DFT results

Calculations on WMoSeSTe2 [P3m1] (1:1 superlattice) with DFT (LDA) yield an effective mass of electrons of 0.51 mₑ.
Calculations on Ti2InN [P63/mmc] with DFT-PBEsol yield a ΔHf of -1.23 eV per atom.
With PET-OMAD-S (machine-learned potential), we obtain for TaVNb2As2P2 [Pmn21] (2:2 superlattice) a bulk modulus of 171 GPa.
Calculations on WMoSe2S2 [P-6m2] (2:2 superlattice) with PBE+D3(BJ) yield a maximum phonon frequency at Γ (simulation cell) of 424.1 cm-1, a harmonic average of the effective mass of holes over crystal directions of 0.753 mₑ, a modulus of rigidity (Hill average) of 45.75 GPa, an E_VRH of 109.7 GPa, a C11 of 219.0 GPa and a C12 of 46.45 GPa.
Calculations on Pb2Sn2S2TeSe [Pmm2] (2:2 superlattice) with DFT-PBE yield a cell volume per atom of 30.1 Å³/atom.
With PET-OMAD-S (machine-learned potential), we obtain for HgZnSiS4 [I-4] a C44 of 23.59 GPa, a maximum phonon frequency at Γ (simulation cell) of 504.1 cm-1, a Poisson's ratio from the Hill-averaged bulk and shear moduli of 0.270, a polycrystalline longitudinal elastic wave velocity vl of 3.873 km s⁻¹, an aggregate shear-wave velocity VS of 2.172 km s⁻¹ and a Debye temperature from elastic wave velocities of 260.6 K.
With DFT-PBE, we obtain for zinc-blende gallium nitride [F-43m] a harmonic average of the effective mass of holes over crystal directions of 0.332 mₑ. Experiment gives GaN (hexagonal, P63mc) a hole mass of 0.8 m_e (300 K).
Calculations on a sheet of bismuth sulfide (bilayer, parallel stacking, S over Bi) with PBE+D3(BJ) yield an ionisation energy of 6.13 eV.
Calculations on a sheet of BiSbSe3 (double layer, interlayer rotation 180°, Se over a subsurface Se site) with rev-vdW-DF2 (remark: doubtful) yield an EA of 5.19 eV.
With DFT-PBE, we obtain for CsAuO [Cmcm] (remark: doubtful) a harmonic average of the effective mass of holes over crystal directions of 1.987 mₑ.
Calculations on Re4S2Se5Te [P3m1] with DFT-PBEsol (remark: doubtful: it includes the strain energy of another functional's geometry) yield a ΔHf of -0.13 eV per atom.
Calculations on Y3Si2F [P-4m2] with DFT-PBEsol yield a DOS within ~0.4 eV of EF of 0.686 states/eV per atom.
Calculations on InBSb2 [P-4m2] with PBE+D3(BJ) yield a DOS within ~0.4 eV of EF of 0.171 states/eV per atom.
Calculations on PdIr [P-3m1] (4:4 superlattice) with DFT-PBE yield a DOS within ~0.4 eV of EF of 1.549 states/eV per atom.
Calculations on hafnium silicate [P21/c] with DFT-r2SCAN (remark: doubtful: it includes the strain energy of another functional's geometry) yield a ΔHf of -3.25 eV per atom. In the lab, HfSiO4 (hafnon (zircon structure), I41/amd) shows a formation enthalpy of -2050.6 kJ/mol, or -3.5422 eV/atom (298 K, drop solution calorimetry).
With r²SCAN+D3(BJ), we obtain for SbTaC2 [P63mc] a cell volume per atom of 18.4 Å³/atom.
Calculations on a sheet of InGaSSe (bilayer, parallel stacking, Se over S) with PBE+D3(BJ) (remark: doubtful) yield an EA of 4.93 eV.
With HSE06@PBE, we obtain for a sheet of tungsten disulfide (two monolayers stacked with a 180° twist, sulfur above sulfur) a theoretical Eg (direct) of 2.477 eV.
With DFT-PBEsol, we obtain for ScRu3C [Pm-3m] (remark: doubtful: it includes the strain energy of another functional's geometry) a ΔHf of -0.28 eV per atom.
Calculations on Ca2Mg2As2IBr [Pmm2] (2:2 superlattice) with DFT-PBEsol yield a density of 2.975 g/cm^3, an average nearest-neighbor distance of 2.695 Å, a unit cell dimension a of 4.542 Å, a b lattice parameter of 4.715 Å, a unit-cell parameter c of 25.30 Å and a mean I–neighbor distance (4 nearest neighbors) of 3.097 Å.
With DFT-PBEsol, we obtain for IrPt [R-3m] (2:2 superlattice) a cell volume per atom of 14.6 Å³/atom.
With DFT (LDA), we obtain for a sheet of MgSiS3 (bilayer, parallel stacking, S over Si) (remark: doubtful) a WF of 5.19 eV.
Calculations on a sheet of Sb2Te3 (two layers, turned 180°, Te over Te) with PBE+D3(BJ)+SOC yield an ionisation energy of 4.66 eV.
Calculations on Na2Ag2TeSe [P4/nmm] (2:2 superlattice) with SevenNet-0 (machine-learned potential) yield a cell volume per atom of 24.4 Å³/atom.
Calculations on a sheet of MoSSe (bilayer, parallel stacking, Se over S) with PET-OMAD-S+D3(BJ) (machine-learned potential) yield an adhesion energy between the two layers of 0.599 J m⁻².
With DFT-PBE, we obtain for copper gallium oxide [P3m1] (remark: doubtful) a DOS within ~0.4 eV of EF of 0.339 states/eV per atom.
Calculations on SrPdPt [Imma] (1:1 superlattice) with DFT-PBE yield a cell volume per atom of 20.6 Å³/atom.
Calculations on a sheet of molybdenum disulfide with DFT-HSE06 yield an EA of 3.93 eV.
With PBE+D3(BJ), we obtain for a sheet of copper(I) iodide a unit cell dimension a of 4.083 Å, an average nearest-neighbor distance of 2.592 Å and an out-of-plane distance between the outermost atoms of 3.856 Å.
With PBE+D3(BJ), we obtain for NbMoSe2S2 [P3m1] (2:2 superlattice) a ΔHf of -0.91 eV per atom.
Calculations on ordered AlSb0.25As0.75 [P3m1] with DFT-PBEsol yield a cell volume per atom of 24.4 Å³/atom.
Calculations on LaThAg4 [P6/mmm] (2:2 superlattice) with PET-OMat-S (machine-learned potential) yield a modulus of rigidity (Hill average) of 23.23 GPa, an E_VRH of 62.17 GPa, a C11 of 116.3 GPa, a C12 of 66.96 GPa, a C13 of 42.77 GPa and a C33 of 70.66 GPa.